Simulation summary

[r²SCAN+rVV10] NaCu2PaCl8 [P-1]: monolayer electron affinity = 5.29 eV, layer thickness between outermost atomic planes = 3.28 Å, stacking period per layer in the parent crystal = 5.47 Å, distance of closest approach between atoms of different layers = 3.59 Å
[r²SCAN+rVV10] monoclinic YPuBr6 [C2]: monolayer electron affinity = 5.00 eV, layer thickness between outermost atomic planes = 3.21 Å, stacking period per layer in the parent crystal = 6.30 Å, distance of closest approach between atoms of different layers = 3.90 Å
[r²SCAN+rVV10] monoclinic LiUI4 [C2/m]: monolayer electron affinity = 3.74 eV, layer thickness between outermost atomic planes = 3.70 Å, stacking period per layer in the parent crystal = 7.01 Å, distance of closest approach between atoms of different layers = 4.25 Å
[r²SCAN+rVV10] trigonal BS [P-3m1]: monolayer electron affinity = 2.88 eV, layer thickness between outermost atomic planes = 3.37 Å, monolayer strain on release from the crystal = 0.0 %, stacking period per layer in the parent crystal = 6.91 Å, distance of closest approach between atoms of different layers = 3.95 Å
[r²SCAN+rVV10] GeSb2Te4 [R-3m]: monolayer electron affinity = 4.17 eV, layer thickness between outermost atomic planes = 10.81 Å, monolayer strain on release from the crystal = -0.3 %, stacking period per layer in the parent crystal = 13.79 Å, distance of closest approach between atoms of different layers = 3.89 Å
[r²SCAN+rVV10] trigonal Pt2GaTe3 [P-3m1]: monolayer electron affinity = 4.15 eV, layer thickness between outermost atomic planes = 2.81 Å, monolayer strain on release from the crystal = -1.0 %, stacking period per layer in the parent crystal = 5.29 Å, distance of closest approach between atoms of different layers = 3.43 Å
[r²SCAN+rVV10] rhombohedral TiSnO3 [R-3]: monolayer electron affinity = 3.27 eV, layer thickness between outermost atomic planes = 4.39 Å, monolayer strain on release from the crystal = 0.0 %, stacking period per layer in the parent crystal = 6.85 Å, distance of closest approach between atoms of different layers = 3.81 Å
[r²SCAN+rVV10] SnSiS3 [P21/c]: monolayer electron affinity = 3.47 eV, layer thickness between outermost atomic planes = 7.00 Å, stacking period per layer in the parent crystal = 6.97 Å, distance of closest approach between atoms of different layers = 3.58 Å